compound	symmetry	functional	result
As1 O4 Ta1	#14	HSE06	calculated E_gap 4.4 eV
Mo7 S13	#51	r²SCAN+D4	B0 41 GPa